{"compound": "Mo₃S₄Se₂", "system": "atomically thin sheet", "method": "HSE06@PBE", "theoretical band gap [eV]": 2.36}
{"compound": "CdZnGa₄O₈", "space_group": "F4̄3m, No. 216", "system": "-1.2% uniaxial strain along [110]", "method": "HSE06@PBE", "theoretical band gap [eV]": 3.57}